r²SCAN ΔSCF on HSE06 geometries predicts that an O atom (bonded to 1 Hf at 1.93 Å and 1 Zr at 1.99 Å with an angle of 102°; 2.4 Å from the defect's centre; 0.2 Å into the amorphous SiO2 from the SiO2/Hf0.5Zr0.5O2 interface nearest the channel's lower face) at interstitial H (charge -1; 2.2 Å into the amorphous SiO2 from the SiO2/Hf0.5Zr0.5O2 interface nearest the channel's lower face) in a stack of Hf0.5Zr0.5O2/SiO2 on Si(001) (remark: atoms' shifts narrowly missed their lab check; one small model of the interface) has a ΔE_B(O 1s) relative to the average inside the defect-free amorphous SiO2 on the upper channel surface of -2.75 eV.
PBEsol ΔSCF on HSE06 geometries predicts that an O atom (bonded to 3 Hf at 2.01 to 2.22 Å; 2.3 Å from the defect's centre; 2.3 Å into the amorphous HfO2 from the interface) at an O vacancy with added H (charge -1; 1.5 Å into the amorphous HfO2 from the interface) in a stack of a-HfO2-coated a-SiO2 (remark: atoms' shifts narrowly missed their lab check; one small model of the interface) has an O 1s binding energy shift with respect to the same atom without the defect of 0.24 eV, an initial-state component of the O 1s CLS vs. the same atom in the defect-free cell of 0.19 eV and a final-state contribution to the O 1s core-level shift relative to the same atom without the defect of 0.05 eV.
PBEsol ΔSCF on HSE06 geometries predicts that an added O atom (bonded to 1 Si at 1.59 Å and 1 Ge at 1.87 Å with an angle of 123°; 0.3 Å into the Si0.75Ge0.25 from the Si0.75Ge0.25/SiO2 interface at the channel's upper face) at a Si dangling bond (backed by one Ge, one O and one Si) with added O (charge +1; 0.2 Å into the Si0.75Ge0.25 from the Si0.75Ge0.25/SiO2 interface at the channel's upper face) in a stack of HfO2/SiO2 on Si0.75Ge0.25(001) strained to Si (remark: atoms' shifts narrowly missed their lab check; one small model of the interface; the alloy is an ordered stand-in; the defect has rebonded away from its first site; includes this model's interface dipole) has a ΔE_B(O 1s) relative to the average inside the defect-free amorphous SiO2 on the upper channel surface of -1.28 eV, an O 1s initial-state shift relative to the mean line in the amorphous SiO2 atop the channel, without the defect of 0.09 eV and a final-state part of the O 1s CLS referenced to the defect-free amorphous SiO2 mean line on the channel's upper face of -1.37 eV.
PBEsol ΔSCF on r²SCAN geometries predicts that Ir at an interstitial site (Ir_{i}) in α-Al2O3 [#167] (charge +3, atom: O with 3 Al at 1.85 to 2.10 Å and 1 Ir at 1.98 Å, 2.0 Å from the defect) (remark: such values missed their lab check; metastable, as the same atoms form a lower defect) has an O 1s core-level shift relative to the perfect crystal of 1.46 eV.
r²SCAN ΔSCF gives an O atom (neighbours Zn at 1.94 Å (which has 4 O), Zn at 1.96 Å (4 O), Zn at 1.96 Å (4 O), Zn at 2.03 Å (5 O)) in indium zinc oxide (amorphous, 1 In per 5 Zn) (non-defective cell, melt-quench realization 5) (remark: not checked against measurements; a learned potential made the glass) an O 1s core-level binding energy shift relative to the O average in the defect-free film of 0.20 eV.
HSE06 ΔSCF gives an O atom (bonded to 1 H at 1.00 Å, 1 Ga at 1.88 Å and 1 In at 2.12 Å; bonded to the added H; 2.5 Å into the amorphous InGa3Zn2O8 from the interface) at a Ga vacancy with added 2 H (charge -1; 2.9 Å into the amorphous InGa3Zn2O8 from the interface) in a stack of a-HfO2-coated a-InGa3Zn2O8 (remark: atoms' shifts narrowly missed their lab check; one small model of the interface; includes a wider rearrangement of the stack) an O 1s binding energy shift with respect to the same atom without the defect of 1.30 eV.
r²SCAN ΔSCF gives an O atom (neighbours Ga at 1.83 Å (which has 4 O), Zn at 2.03 Å (4 O), In at 2.10 Å (6 O)) in amorphous In-Ga-Zn-O (In:Ga:Zn = 1:3:6) (non-defective cell, melt-quench realization 7) (remark: not checked against measurements; a learned potential made the glass) an O 1s core-level binding energy shift relative to the O average in the defect-free film of -0.35 eV.
r²SCAN ΔSCF predicts that a B dopant on a Be site (B_{Be}) in wurtzite BeO [#186] (charge -1, atom: O with 1 B at 1.53 Å and 3 Be at 1.62 to 1.81 Å, 1.5 Å from the defect) (remark: such values missed their lab check) has an O 1s core-level shift relative to the perfect crystal of -0.61 eV, an initial-state term of ΔE_B(O 1s) (defective minus perfect crystal) of -0.27 eV and a screening contribution to the O 1s binding-energy shift with respect to the pristine crystal of -0.34 eV.
PBEsol ΔSCF on HSE06 geometries predicts that an O atom (bonded to 1 H at 1.00 Å, 1 Ga at 1.84 Å and 1 Zn at 2.02 Å; bonded to the added H; 0.7 Å into the amorphous InGa3Zn2O8 from the interface) at N on O's site with added H (charge +4; spin moment 2 μB; 0.4 Å into the amorphous InGa3Zn2O8 from the interface) in a stack of amorphous Al2O3 on amorphous InGa3Zn2O8 (remark: atoms' shifts narrowly missed their lab check; one small model of the interface; the mean of any spin-split line; includes a wider rearrangement of the stack; an unsure alignment) has an O 1s binding energy shift with respect to the same atom without the defect of 1.78 eV.
r²SCAN ΔSCF gives an O atom (neighbours Ga at 1.84 Å (which has 4 O), Zn at 2.00 Å (4 O), In at 2.07 Å (6 O)) in amorphous In-Ga-Zn oxide (In:Ga:Zn = 1:2:1) (defect-free, quenched sample 6) (remark: not checked against measurements; a learned potential made the glass) an O 1s core-level binding energy shift relative to the O average in the defect-free film of -0.22 eV.
r²SCAN ΔSCF on HSE06 geometries gives an O atom (bonded to 3 Hf at 2.02 to 2.35 Å; 1.8 Å from the defect's centre; 4.9 Å into the amorphous HfO2 from the SiO2/HfO2 interface nearest the channel's lower face) at an O vacancy (charge +2; 4.5 Å into the amorphous HfO2 from the SiO2/HfO2 interface nearest the channel's upper face) in a stack of HfO2/SiO2/Si(001) (remark: atoms' shifts narrowly missed their lab check; one small model of the interface; includes a wider rearrangement of the stack; a final state kept from drawing electrons into an empty level; without the defect, a final state kept from drawing electrons into an empty level) an O 1s binding energy shift with respect to the same atom without the defect of 0.19 eV.
HSE06 ΔSCF on r²SCAN geometries predicts that the C-W pair (C_{O}–W_{In}) in cubic In2O3 (charge +1, on the In site with 6 O at 2.13 to 2.23 Å, atom: O with 1 W at 1.94 Å and 3 In at 2.26 to 2.39 Å, 1.9 Å from the defect) (remark: such values missed their lab check) has an O 1s core-level shift relative to the perfect crystal of 0.95 eV.
PBEsol ΔSCF on HSE06 geometries gives an O atom (bonded to 3 Hf at 2.06 to 2.24 Å; 1.9 Å into the amorphous HfO2 from the interface) in a stack of a-HfO2-coated a-InGaZnO4 (remark: atoms' shifts narrowly missed their lab check; one small model of the interface) an O 1s binding energy shift relative to the average inside the amorphous HfO2 of 0.24 eV, an initial-state contribution to the O 1s core-level shift relative to the mean line inside the amorphous HfO2 of 0.30 eV and an O 1s final-state shift vs. the mean BE inside the a-HfO2 layer of -0.06 eV.
HSE06 ΔSCF gives an O atom (bonded to 2 Hf at 1.85 to 2.07 Å with an angle of 126°; 4.2 Å from the defect's centre; 2.5 Å into the amorphous HfO2 from the interface) at an O vacancy (charge +2; 3.2 Å into the amorphous HfO2 from the interface) in a stack of HfO2 on Si(001) (remark: atoms' shifts narrowly missed their lab check; one small model of the interface; not converged with the cell's size) an O 1s XPS peak shift toward higher binding energy from the average position inside the amorphous HfO2 before the defect is introduced of 0.71 eV.
HSE06 ΔSCF predicts that an O atom (bonded to 1 H at 0.96 Å, 1 Si at 1.68 Å and 1 In at 2.39 Å; bonded to the added H; 2.0 Å into the amorphous SiO2 from the interface) at interstitial H (charge +1; 2.8 Å into the amorphous SiO2 from the interface) in a stack of model 2 of an amorphous SiO2 film on amorphous InGaZnO4 (remark: atoms' shifts narrowly missed their lab check; one small model of the interface) has an O 1s binding energy shift with respect to the same atom without the defect of 3.95 eV.
LAK ΔSCF on r²SCAN geometries predicts that an O atom (neighbours Zn at 1.98 Å (which has 4 O), Ga at 2.01 Å (5 O), In at 2.14 Å (5 O), In at 2.37 Å (4 O); 2.31 Å from the defect) at an O vacancy with one H 4.0 Å away (charge -1; as H on metal; the missing O was bonded to 2 In and 2 Zn; the metals nearest to the vacant site are In at 1.3 Å, In at 1.7 Å, In at 2.8 Å, Zn at 3.8 Å and Ga at 3.8 Å) in amorphous In-Ga-Zn-O (In:Ga:Zn = 3:1:2) (remark: not checked against measurements; a learned potential made the glass; metals trap two of the electrons, and in HSE06 such forms are almost never as stable as charge +1; without the cell's charged background, about 0.2 eV higher per unit of positive charge) has an O 1s core-level binding energy shift relative to the O average in the defect-free film of -0.91 eV.